DFT results

A neutral Zn vacancy in AgZn2GaO4 (I-42m) (32-atom cell) was studied in r2SCAN meta-GGA, where its average outward breathing displacement of the defect's nearest neighbours equals 0.137 angstrom and its max. displacement of host atoms equals 0.487 angstrom.
Within r2SCAN meta-GGA, the neutral Ti vacancy (8-fold site) in Ti5In3 (P6_3/mcm) (32-atom cell) is found to have an average outward breathing displacement of the defect's nearest neighbours of -0.114 angstrom and a max. displacement of host atoms of 0.201 angstrom.